DFT-r2SCAN run on Na6ZnCl8 (space group Fm-3m) finished: ΔE(VB1–VB2) = 0.00 eV
DFT-r2SCAN run on tetragonal Na2PdCl4 (sodium tetrachloropalladate) (space group P4/ncc, No. 130) finished: ΔE(VB1–VB2) = 0.00 eV
DFT-r2SCAN run on Ga3AlN4 (space group Pm) finished: ΔE(VB1–VB2) = 0.01 eV
DFT-r2SCAN run on triclinic P2PtSi3 (space group P1, No. 1) finished: ΔE(VB1–VB2) = 0.22 eV
DFT-r2SCAN run on CsRbZrO3 (space group C2/c) finished: ΔE(VB1–VB2) = 0.10 eV
DFT-r2SCAN run on monoclinic K2MoO6Se (space group P2_1/c, No. 14) finished: ΔE(VB1–VB2) = 0.00 eV
DFT-r2SCAN run on orthorhombic ZrP2O7 (zirconium pyrophosphate) (space group Pnnm, No. 58) finished: ΔE(VB1–VB2) = 0.00 eV
DFT-r2SCAN run on Cs4Zn2PbGe (space group Amm2) finished: ΔE(VB1–VB2) = 0.59 eV
DFT-r2SCAN run on tetragonal GaNaS4Zn2 (space group I-42m, No. 121) finished: ΔE(VB1–VB2) = 0.05 eV
r2SCAN+rVV10 run on orthorhombic Br5CaCsK2 (space group Immm, No. 71) finished: ΔE(VB1–VB2) = 0.00 eV
DFT-r2SCAN run on monoclinic Li2Se4SiZn (space group Pc, No. 7) finished: ΔE(VB1–VB2) = 0.02 eV
r2SCAN+rVV10 run on Na2HgCl4 (space group Cmmm) finished: ΔE(VB1–VB2) = 0.00 eV
r2SCAN+rVV10 run on trigonal Ca3Cu2Mg2Sb4 (space group P-3m1, No. 164) finished: ΔE(VB1–VB2) = 0.00 eV
r2SCAN+U run on monoclinic Li4NiO6Pb (space group C2, No. 5) finished: ΔE(VB1–VB2) = 0.04 eV
r2SCAN+rVV10 run on RbKSnSe2S (space group P-1) finished: ΔE(VB1–VB2) = 0.01 eV
r2SCAN+rVV10 run on tetragonal AgI4In (space group I-4, No. 82) finished: ΔE(VB1–VB2) = 0.00 eV
r2SCAN+rVV10 run on tetragonal GeMgRb2Te4 (space group I-42m, No. 121) finished: ΔE(VB1–VB2) = 0.00 eV
r2SCAN+rVV10 run on C16H14Br2S2 (space group P1) finished: ΔE(VB1–VB2) = 0.05 eV
DFT-r2SCAN run on monoclinic AuCa2P (space group P2_1/m, No. 11) finished: ΔE(VB1–VB2) = 0.39 eV
r2SCAN+rVV10 run on tetragonal In2Se4Te (space group I4/m, No. 87) finished: ΔE(VB1–VB2) = 0.08 eV
DFT-r2SCAN run on orthorhombic ClH5Sr3 (space group Cmcm, No. 63) finished: ΔE(VB1–VB2) = 0.80 eV
r2SCAN+rVV10 run on Cs2Se3 (space group Cmc21) finished: ΔE(VB1–VB2) = 0.03 eV
DFT-r2SCAN run on HoD3-type samarium trihydride finished: ΔE(VB1–VB2) = 1.51 eV
r2SCAN+rVV10 run on monoclinic C6H4Br2S (space group P2_1/c, No. 14) finished: ΔE(VB1–VB2) = 0.00 eV